First-principles data

r2SCAN run on BiSI (bismuth sulfoiodide) [Pmmn] finished: average electron effective mass = 0.18 mₑ
r2SCAN run on Zn2SeBr2 [Cmc21] finished: average electron effective mass = 0.25 mₑ
r2SCAN run on NaPbAs [P63mc] finished: average electron effective mass = 0.25 mₑ
r2SCAN run on Li2ZnGeO4 (lithium zinc germanate) [I-4m2] finished: average electron effective mass = 0.41 mₑ
r²SCAN+rVV10 run on In3Te4Cl [Cm] finished: average electron effective mass = 0.24 mₑ
r2SCAN run on NiCr2Se4 [C2/m] finished: average electron effective mass = 1.19 mₑ
r2SCAN run on orthorhombic perovskite PZO [Pbam] finished: average electron effective mass = 0.40 mₑ
r²SCAN+rVV10 run on Lu2CCl2 [P3m1] finished: average electron effective mass = 0.65 mₑ
r2SCAN run on Cs2Tl2V2O7 [R-3m] finished: average electron effective mass = 1.75 mₑ
r²SCAN+rVV10 run on CsSnSe3 [P-1] finished: average electron effective mass = 0.61 mₑ
r2SCAN run on NaTl2VO4 [Imm2] finished: average electron effective mass = 1.11 mₑ
r2SCAN run on Sr2VN3 [C2/c] finished: average electron effective mass = 0.89 mₑ